{"formula": "LaSc₂Si₄ (lanthanum scandium silicide)", "sg": "Immm", "case": "-1.5% biaxial strain parallel to (001)", "xc": "MACE-MPA-0 (machine-learned potential)", "energy relative to the unstrained cell [meV/atom]": 5.439, "mean in-plane stress, positive in tension [GPa]": -3.047}
{"formula": "Ti₄CN₃", "sg": "Cmmm", "case": "uniaxial strain ε = -1.6% along [010]", "xc": "PET-OMAD-S (machine-learned potential)", "energy relative to the unstrained cell [meV/atom]": 4.291, "uniaxial stress, positive in tension [GPa]": -9.411}
{"formula": "intermetallic Co₂Pt₂PdNi", "sg": "P4mm", "case": "+1.5% biaxial strain parallel to (001)", "xc": "EAM (force field)", "energy relative to the unstrained cell [meV/atom]": 2.517, "mean in-plane stress, positive in tension [GPa]": 2.013}
{"formula": "NdGaO3", "sg": "Pnma", "case": "+3% biaxial strain in the (001) plane", "xc": "MACE-MPA-0 (machine-learned potential)", "energy relative to the unstrained cell [meV/atom]": 16.30, "mean in-plane stress, positive in tension [GPa]": 6.869}
{"formula": "B20 nickel monosilicide", "sg": "P2₁3", "case": "sheared by +3% between the [001] and [110] axes", "xc": "PET-OMat-S (machine-learned potential)", "energy relative to the unstrained cell [meV/atom]": 1.613, "shear stress [GPa]": 1.505}
{"formula": "HRhS₂", "sg": "Pmn2₁", "case": "(010) biaxial strain, ε∥ = +1.6%, ε⊥ = 0", "xc": "r2SCAN+D3(BJ)", "energy relative to the unstrained cell [meV/atom]": 4.880, "mean in-plane stress, positive in tension [GPa]": 3.176}
{"formula": "BaScB2O6", "sg": "R-3", "case": "+2% uniaxial strain along [1-100], other dimensions held", "xc": "SevenNet-0 (machine-learned potential)", "energy relative to the unstrained cell [meV/atom]": 2.354, "uniaxial stress, positive in tension [GPa]": 2.746}
{"formula": "intermetallic DyAgCu₄", "sg": "F4̄3m", "case": "(111) biaxial strain, ε∥ = +2%, ε⊥ = 0", "xc": "PET-OMat-S (machine-learned potential)", "energy relative to the unstrained cell [meV/atom]": 7.841, "mean in-plane stress, positive in tension [GPa]": 3.965}
{"formula": "molybdenum mononitride (MoN)", "sg": "P6₃/mmc", "case": "uniaxial strain ε = +2.4% along [11̄00]", "xc": "PET-OMat-S (machine-learned potential)", "energy relative to the unstrained cell [meV/atom]": 8.096, "uniaxial stress, positive in tension [GPa]": 10.59}
{"formula": "Cd₂SSe", "sg": "P3m1", "case": "sheared by +2.25% between the [112̄0] and [11̄00] axes", "xc": "PET-OMAD-S (machine-learned potential)", "energy relative to the unstrained cell [meV/atom]": 0.621, "shear stress [GPa]": 0.333}
{"formula": "Ta₃Ge (tantalum germanide)", "sg": "I4̄", "case": "+3% biaxial strain parallel to (001)", "xc": "PET-OMAD-S (machine-learned potential)", "energy relative to the unstrained cell [meV/atom]": 29.88, "mean in-plane stress, positive in tension [GPa]": 9.067}
{"formula": "M-type lutetium tantalate", "case": "(001) biaxial strain, ε∥ = +1%, ε⊥ = 0", "xc": "PET-OMat-S (machine-learned potential)", "energy relative to the unstrained cell [meV/atom]": 2.494, "mean in-plane stress, positive in tension [GPa]": 3.251}